First-principles data

- Mn4N3 [I4/mmm]: PBEsol+DMFT at 600 K proportion of states on the magnetic ions at the poorer edge of the DMFT band gap, defined as 0 if the gap is absent or set by a broad band 0.00 %, mean long-time local moment on manganese in dynamical mean-field theory 3.99 Bohr magnetons
- ZrMn6Si6 [P6/mmm], double counting: fixed, bands: pbesol, kelvin: 600: PBEsol+DMFT at 600 K with a fixed double counting proportion of states on the magnetic ions at the poorer edge of the DMFT band gap, defined as 0 if the gap is absent or set by a broad band 0.00 %
- ilmenite-type MnSnO3 [R-3]: PBEsol+DMFT at 600 K proportion of states on the magnetic ions at the poorer edge of the DMFT band gap, defined as 0 if the gap is absent or set by a broad band 0.00 %
- ZnNi9O10 [P-1], double counting: following, bands: r2scan, kelvin: 600: r2SCAN+DMFT at 600 K with no U on the anions proportion of states on the magnetic ions at the poorer edge of the DMFT band gap, defined as 0 if the gap is absent or set by a broad band 0.00 %